PBEsol run on CuAsSe (space group Pnma, No. 62), germanium replacing arsenic, 1 in 8 finished: N(E) within ~0.4 eV of EF = 0.198 states/eV per atom
r²SCAN run on FeRh5Pt4 (space group P4/mmm), Ni substituting for Pt (site 2 of 2), 12.5% Ni (remark: not the ground state; doubtful) finished: N(E) within ~0.4 eV of EF = 1.240 states/eV per atom, spin polarisation near the Fermi level = -5.63 %, total spin moment per cell = 11.17 μB, highest spin moment of any atom = 3.312 μB
r2SCAN+SOC run on ordered Sn0.3Si0.7 (space group Imm2, No. 44) finished: N(E) within ~0.4 eV of EF = 0.083 states/eV per atom
PBEsol run on Ni2AgIn (space group P-3m1, No. 164), magnesium replacing indium (6-fold site), 1 in 9 finished: N(E) within ~0.4 eV of EF = 0.865 states/eV per atom
r²SCAN run on ScVAu4 (space group P4/mmm, No. 123), neutral antisite gold on the scandium sublattice, 24-atom cell finished: N(E) within ~0.4 eV of EF = 0.506 states/eV per atom, spin polarisation near the Fermi level = 15.29 %, total spin moment per cell = 8.948 μB, highest spin moment of any atom = 2.237 μB
HISS run on Ag2Al (space group P4/nmm) (remark: doubtful) finished: N(E) within ~0.4 eV of EF = 0.286 states/eV per atom
r²SCAN run on La3Rh2In3 (space group P-1), neutral La vacancy (14-fold site), 32-atom cell finished: N(E) within ~0.4 eV of EF = 0.550 states/eV per atom
r²SCAN run on Hf4Ti2CN5 (space group P3m1) finished: N(E) within ~0.4 eV of EF = 0.296 states/eV per atom
WC run on Sc4SbS3 (space group P63/mmc) finished: N(E) within ~0.4 eV of EF = 0.498 states/eV per atom
r²SCAN run on LaFe (space group R-3m, No. 166), calcium replacing lanthanum, 1 in 14 finished: N(E) within ~0.4 eV of EF = 1.066 states/eV per atom, spin polarisation near the Fermi level = -35.68 %, total spin moment per cell = 26.53 μB, highest spin moment of any atom = 2.696 μB
PBEsol run on Ca3AlO (space group Pm-3m, No. 221) finished: N(E) within ~0.4 eV of EF = 0.567 states/eV per atom, shear modulus (VRH average) = 26.29 GPa, Young's modulus (Voigt–Reuss–Hill average) = 68.02 GPa, single-crystal elastic constant C11 = 68.47 GPa, single-crystal elastic constant C12 = 48.13 GPa, single-crystal elastic constant C44 = 48.61 GPa
PBEsol run on Co2AuSe4 (space group I41/amd, No. 141), tellurium replacing selenium, 1 in 16 finished: N(E) within ~0.4 eV of EF = 0.468 states/eV per atom
MN15-L run on Th3P4-type La3Te4 finished: N(E) within ~0.4 eV of EF = 0.703 states/eV per atom
PBEsol run on MgZrRh (space group Pnma, No. 62), palladium replacing rhodium, 1 in 8 finished: N(E) within ~0.4 eV of EF = 0.616 states/eV per atom
rVV10 run on Zr3TaTe8 (space group R-3m, No. 166), neutral tellurium vacancy (next to 3 Zr), 24-atom cell finished: N(E) within ~0.4 eV of EF = 0.603 states/eV per atom
r²SCAN run on Sr2CaNi9 (space group R3m, No. 160) finished: N(E) within ~0.4 eV of EF = 0.870 states/eV per atom, spin polarisation near the Fermi level = -51.49 %, highest spin moment of any atom = 0.477 μB, ΔH_mix relative to CaNi3 (R-3m) and SrNi3 (R-3m) = 3.651 meV atom⁻¹
PBEsol run on Sc2Pd3Al (space group P-3m1), In substituting for Al, 1 in 8 finished: N(E) within ~0.4 eV of EF = 0.564 states/eV per atom
PBEsol run on Ni5InP (space group P4/mmm, No. 123), arsenic replacing phosphorus, 1 in 4 (remark: doubtful: the average over energy may be far from the value at the Fermi level itself, and can even change the other way) finished: N(E) within ~0.4 eV of EF = 0.432 states/eV per atom
MVS run on Ti3Ir2NiSi3 (space group P-62m, No. 189) finished: N(E) within ~0.4 eV of EF = 0.663 states/eV per atom
r²SCAN run on BaInAuGe2 (space group I4mm, No. 107), tin replacing germanium, 1 in 10 finished: N(E) within ~0.4 eV of EF = 0.349 states/eV per atom
PBEsol run on V3W3N4 (space group P4mm, No. 99), neutral vanadium vacancy (site 2 of 3), 40-atom cell finished: N(E) within ~0.4 eV of EF = 0.495 states/eV per atom
BEEF-vdW run on Ni6CoPt (space group P-6m2, No. 187) finished: N(E) within ~0.4 eV of EF = 1.547 states/eV per atom, spin polarisation near the Fermi level = -71.59 %, highest spin moment of any atom = 1.895 μB, ΔH_mix relative to Ni3Pt (P63/mmc) and Ni3Co (P63/mmc) = 13.21 meV atom⁻¹
r²SCAN run on ordered Hf0.6Zr0.2Ti0.2N (space group R3m, No. 160) finished: N(E) within ~0.4 eV of EF = 0.321 states/eV per atom
r2SCAN+SOC run on AuCu5Sn3Bi3 (space group P3m1, No. 156) finished: N(E) within ~0.4 eV of EF = 0.373 states/eV per atom